When an O atom (bonded to 1 In and 3 Zn at 1.98 to 2.14 Å) in amorphous InGaZnO4 generated with a cooling rate of 3 K/ps (pristine, quenched model 1) is calculated with LAK on r2SCAN geometries (remark: such values missed their lab check; a learned potential made the glass), the C_Q(¹⁷O) is -1.51 MHz.